DFT results

the K impurity in Ru was studied in DFT (r2SCAN), where its d(SFE)/dc equals -75.213 mJ/m² per at.%, its stacking fault energy of the pure metal equals 702.062 mJ/m² and its solute misfit volume equals 9.027 Å3. Within DFT (r2SCAN), Ru in Au is found to have a d(SFE)/dc of 5.122 mJ/m² per at.%, a stacking fault energy of the pure metal of 32.428 mJ/m² and a solute misfit volume of -2.459 Å3. Within DFT (r2SCAN), the Zn impurity in Ti is found to have a d(SFE)/dc of -11.350 mJ/m² per at.%, a stacking fault energy of the pure metal of 349.498 mJ/m² and a solute misfit volume of -4.047 Å3. Bi in Cu was studied in DFT (r2SCAN), where its d(SFE)/dc equals -8.449 mJ/m² per at.%, its stacking fault energy of the pure metal equals 51.074 mJ/m² and its solute misfit volume equals 16.299 Å3. Ni in Cu was studied in DFT (r2SCAN), where its d(SFE)/dc equals 2.340 mJ/m² per at.%, its stacking fault energy of the pure metal equals 51.074 mJ/m² and its solute misfit volume equals -1.343 Å3. Mg in Ru was studied in DFT (r2SCAN), where its d(SFE)/dc equals -41.889 mJ/m² per at.%, its stacking fault energy of the pure metal equals 702.062 mJ/m² and its solute misfit volume equals 2.430 Å3. Within DFT (r2SCAN), the Cl impurity in Ag is found to have a d(SFE)/dc of -2.168 mJ/m² per at.%, a stacking fault energy of the pure metal of 18.212 mJ/m² and a solute misfit volume of 6.503 Å3. the Mn impurity in Ag was studied in DFT (r2SCAN), where its d(SFE)/dc equals 0.123 mJ/m² per at.%, its stacking fault energy of the pure metal equals 18.212 mJ/m² and its solute misfit volume equals -1.142 Å3. the Hg impurity in Ru was studied in DFT (r2SCAN), where its d(SFE)/dc equals -49.164 mJ/m² per at.%, its stacking fault energy of the pure metal equals 702.062 mJ/m² and its solute misfit volume equals 5.719 Å3. Within DFT (r2SCAN), the Ga impurity in Cu is found to have a d(SFE)/dc of -4.338 mJ/m² per at.%, a stacking fault energy of the pure metal of 51.074 mJ/m² and a solute misfit volume of 2.931 Å3. Within DFT (r2SCAN), the Sb impurity in Ag is found to have a d(SFE)/dc of -2.631 mJ/m² per at.%, a stacking fault energy of the pure metal of 18.212 mJ/m² and a solute misfit volume of 8.054 Å3. Within DFT (r2SCAN), Sn in Cu is found to have a d(SFE)/dc of -6.475 mJ/m² per at.%, a stacking fault energy of the pure metal of 51.074 mJ/m² and a solute misfit volume of 10.581 Å3. the Zr impurity in Au was studied in DFT (r2SCAN), where its d(SFE)/dc equals 0.579 mJ/m² per at.%, its stacking fault energy of the pure metal equals 32.428 mJ/m² and its solute misfit volume equals 3.695 Å3. the Sc impurity in Cu was studied in DFT (r2SCAN), where its d(SFE)/dc equals -2.167 mJ/m² per at.%, its stacking fault energy of the pure metal equals 51.074 mJ/m² and its solute misfit volume equals 9.337 Å3. Within DFT (r2SCAN), the Zr impurity in Cu is found to have a d(SFE)/dc of -1.697 mJ/m² per at.%, a stacking fault energy of the pure metal of 51.074 mJ/m² and a solute misfit volume of 11.840 Å3. Within DFT (r2SCAN), the Sb impurity in Cu is found to have a d(SFE)/dc of -8.067 mJ/m² per at.%, a stacking fault energy of the pure metal of 51.074 mJ/m² and a solute misfit volume of 11.550 Å3. Tl in Ti was studied in DFT (r2SCAN), where its d(SFE)/dc equals -27.051 mJ/m² per at.%, its stacking fault energy of the pure metal equals 349.498 mJ/m² and its solute misfit volume equals 4.561 Å3. Within DFT (r2SCAN), the In impurity in Ru is found to have a d(SFE)/dc of -44.709 mJ/m² per at.%, a stacking fault energy of the pure metal of 702.062 mJ/m² and a solute misfit volume of 5.855 Å3. Within DFT (r2SCAN), the As impurity in Ru is found to have a d(SFE)/dc of -46.273 mJ/m² per at.%, a stacking fault energy of the pure metal of 702.062 mJ/m² and a solute misfit volume of 1.249 Å3.